Simulation summary

Compound, System, Method, Remark, Result
surface reaction Ir(cyclo[CH2CH2CHCHCH2CHCHCH])_ads → Ir_ads + cyclo[CH2CH2CHCHCH2CHCHCH]_ads on Ir(100), -, RPBE//rev-vdW-DF2, DFT didn't follow the whole path, activation barrier from the adsorbed reactant 1.43 eV
"*CH3OH → *CH3O + *H on CH2CHCH2*-precovered Rh(211), 2.8 CH2CHCH2* nm⁻²", slab cell with a surface area of 1.07 nm², optB88-vdW//rev-vdW-DF2, the same calculation in rev-vdW-DF2 missed its lab check on clean surfaces' barriers, "activation barrier from the adsorbed reactant 0.74 eV; reverse activation barrier from the separately adsorbed products 0.97 eV; energy of the transition state less that on the clean surface, both relative to the gas 0.32 eV"
MoO2F2(a) → MoO2F(a) + F(a) on the Mo(110) surface with a preadsorbed oxygen density of 10.7 atoms/nm², slab cell with a surface area of 1.12 nm², RPBE//rev-vdW-DF2, "the layer rearranges into a higher form than its reference, and a lower one may exist; the layer has a lower arrangement that the search missed", activation barrier from the adsorbed reactant 0.35 eV